Calculated properties

monoclinic HfAl2F8 (C2/m, No. 12), (010) biaxial strain, ε = +1%
functional: DFT-HSE06
maximum distance from Hf to its first-shell neighbors: 2.001 Å
strain component in the direction normal to (010): -0.306 %